1. Cl/Si(100)-(2×1) (1 ML, one Cl per dimer atom), N atom (bonded to 2 C, and to Si of the surface) of intact adsorbed imidazole, at a coverage of 0.85/nm²: r2SCAN on r2SCAN+rVV10 geometries (remark: a bond of the surface opens) ground-state QTAIM charge of N -1.55 e, N Bader charge (core-hole state, incl. hole charge) -1.34 e, adsorbate's uptake of Bader electrons in response to core ionisation (overstates the charge transfer) 0.25
2. amorphous InGaZnO4 with a low mass density of 5.24 g cm⁻³, In atom (bonded to 4 O; 2.18 Å from the defect) at an O vacancy (charge 0; the missing O was bonded to 1 In, 1 Ga and 1 Zn; nearest metals Ga at 1.4 Å, Zn at 1.8 Å, In at 2.2 Å, Zn at 3.0 Å and In at 3.5 Å): LAK on r2SCAN geometries (remark: such values missed their lab check, which had only other elements; a learned potential made the glass) ¹¹⁵In quadrupolar coupling constant C_Q 277 MHz
3. methylated amorphous SiO2 (a model of SiOCH), with 2.8 Si-CH3 and 1.4 OH per nm², reaction C2H3O2* + NH3 → AcOH + NH2* at a full inhibitor layer of acetic acid (bound by AcOH + OH* → C2H3O2* + H2O; 0.7 per nm²), 1.45 nm² cell, gas at 10 Pa: transition-state theory on HSE06-D3(BJ)//r2SCAN+rVV10 (remark: r2SCAN+rVV10 missed its lab check on layers' densities and losses; one patch of a glass that a learned potential made; the slab may have a lower form) Arrhenius activation energy of the reaction from the adsorbed state at 250 °C 0.57 eV, log k (base 10, k in s⁻¹) for the surface reaction from the adsorbed state at 250 °C 7.0, log10(k_rev/s⁻¹) at 250 °C 8.3, log10 of the reactive sticking coefficient at 250 °C -7.7
4. dissociative electron attachment to gas-phase SiH2(OSiH3) yielding H⁻ and SiH(OSiH3): ωB97M-V//ωB97X-D3(BJ) (remark: not checked against measurements) thermochemical onset at 0 K 1.52 eV
5. an O vacancy near the interface of amorphous Al2O3 on amorphous InGaZnO4, 2.5 Å into the amorphous InGaZnO4 from interface 2, total charge +1, reaction: H in the O vacancy → the vacancy + H on a nearby anion: HISS (remark: one path at one site in one model; an end point may not be fully relaxed; may include a change elsewhere in the stack; the path dips below its start; the products have a lower arrangement; not checked against measurements) total-energy change from initial to final state 1.22 eV
6. tetragonal P42/nmc Hf0.5Zr0.5O2 with Gd substituting 3.12% of the cation sites and F substituting 1.56% of the anion sites, relaxed lattice parameters and positions (zero stress), one Zr16Hf15GdO63F SQS, no configurational averaging: DFT (LDA) (remark: the same calculation in r2SCAN+rVV10 missed its lab check; functionals disagree widely) direction-averaged clamped-strain static permittivity 46.8, lowest principal static dielectric constant at constant strain 19.7, intermediate principal static κ at fixed strain 58.8, largest eigenvalue of the static dielectric tensor at fixed strain 62.1
7. indium gallium oxide (amorphous, 3 In per 1 Ga), O atom (bonded to 4 In; 2.94 Å from the defect) at an O vacancy (charge +2; the missing O was bonded to 4 In; nearest metals In at 2.4 Å, In at 2.5 Å, In at 2.6 Å, In at 3.1 Å and In at 3.2 Å): DFT (r2SCAN) (remark: not checked against measurements; a learned potential made the glass; includes a lasting rearrangement of the glass; without the cell's charged background, about 0.2 eV higher per unit of positive charge; with the core hole its sign may differ) initial-state contribution to the O 1s binding energy shift from the average over O atoms in the defect-free film 0.16 eV, O 1s binding energy shift in the initial-state approximation, relative to the same atom without the defect 0.24 eV
8. AlH(CH3)F* → Al(CH3)F* + H* on the Al-terminated RuAl(100) surface: rev-vdW-DF2 (remark: this method puts whole depositions too far uphill) ΔE_rxn (species adsorbed separately) 0.82 eV
9. polar orthorhombic hafnia [Pca21, orthorhombic], (H(i) + H(i)) complex, global-minimum configuration found for each charge state: hybrid DFT (HSE06) (remark: not checked against measurements) thermodynamic transition level ε(0/-2) relative to the valence band maximum at a hydrostatic volumetric strain of -1.5% 4.098 eV, thermodynamic transition level ε(0/-2) relative to the valence band maximum at a hydrostatic volumetric strain of +1.5% 4.078 eV, CTL (0/-2) referenced to the valence band edge, -2% in-plane biaxial strain on (001) 3.964 eV, CTL (0/-2) referenced to the valence band edge, +2% in-plane biaxial strain on (001) 4.149 eV, thermodynamic transition level ε(0/-2) relative to the valence band maximum, uniaxial stress along [100] giving -1% strain 4.035 eV, thermodynamic transition level ε(0/-2) relative to the valence band maximum, uniaxial stress along [100] giving +1% strain 4.137 eV
10. Mo(CO)2 + Br channel of gas-phase MoBr(CO)2 dissociation: CCSD(T)//ωB97X-D3(BJ) (remark: not checked against measurements; a ground state's spin is unsure) bond dissociation energy at 0 K 3.72 eV
11. bare TiN(100) surface, ordered monolayer of the carboxylic acid C13H10O2 (R-COOH → RCOO* + ½ H2, R = biphenyl-4-yl), Γ = 4.48 molecules nm⁻², 2/cell: BEEF-vdW on rev-vdW-DF2 geometries (remark: this kind of calculation missed its lab check; such changes were mostly too negative) ΔWF upon coating -0.09 eV
12. shorted MIM capacitor with a wurtzite Al0.67Sc0.33N(0001) dielectric and Ir(111) electrodes, thickness 8 cation layers, zigzag-chain ordering of the minority cation, fcc-Ir strained to the film's in-plane lattice, single domain, abrupt interfaces, P pointing from the first layer to the last: r2SCAN+rVV10 (remark: not checked against measurements) local density of states at the Fermi energy in cation plane 7 0.0097 per eV per cation, local density of states at the Fermi energy in cation plane 8 0.034 per eV per cation